Q: What does AM05 give for LaHgPb in P63mc?
A: The formation energy from the elements is -0.54 eV atom⁻¹.

Task: estimate the HSE12 result for TiSn3SSe7 in P3m1 (at a pressure of 4 GPa).
Answer: theoretical smallest valence-to-conduction band gap at the same k-point 1.200 eV

Task: estimate the r2SCAN meta-GGA result for Co6HfZr2Si6 in C2/m (+1.8% shear strain between [010] and [001]).
Answer: electronic DOS in a window of about ±0.4 eV centered on the Fermi energy 0.498 states/eV per atom, strain-induced change in total energy 1.968 meV/atom and shear stress τ 2.669 GPa

Task: estimate the HISS result for Ti3Pd2PtIn3 in P-62m.
Answer: electronic DOS in a window of about ±0.2 eV centered on the Fermi energy 0.238 states/eV per atom, spin polarization near EF -54.88 % and maximum atom-resolved spin moment 1.041 Bohr magnetons